TiCuSi (space group Pnma) by r2SCAN -> net moment 0.00 μB/atom
orthorhombic SrZrSe3 (strontium zirconium selenide) (space group Pnma) by r²SCANh -> net moment 0.00 μB/atom
monoclinic Mg3Te2S (space group Cc) by r²SCAN+rVV10 -> net moment 0.00 μB/atom
monoclinic Sc5GeTe5 (space group C2/m) by vdW-DF3-opt2 -> net moment 0.00 μB/atom
rock-salt PbTe (space group Fm-3m) by optB86b-vdW -> net moment 0.00 μB/atom
cubic intermetallic Zr6ZnSn (space group Pm-3) by r2SCAN -> net moment 0.00 μB/atom
orthorhombic La2CdGe3 (lanthanum cadmium germanide) (space group Pnma) by r2SCAN -> net moment 0.00 μB/atom
tetragonal Ba2Ca2Bi2S (barium calcium bismuth sulfide) (space group I4/mmm) by HSE06 -> net moment 0.00 μB/atom